Computed values

With r2SCAN, we obtain for an In(B)^{0} center in InBP2 (P3m1) (cell size N_atoms = 36) a density of states within about 0.4 eV of the Fermi level of 0.073 states/eV per atom.

Calculations on an In(W) center in a sheet of WSeTe (1 out of 12) with PBEsol yield a largest spin moment on one atom of 0.123 μB.

Calculations on TiHfCN(1 1 0) surface (P4/mmm) (slab thickness = 4.5 Å) with PBE yield a density of states within about 0.2 eV of the Fermi level of 0.326 states/eV per atom.

Calculations on the (10-10) surface of MgS (P63mc) (3.4 Å film) with LDA yield an ionization energy of 6.34 eV.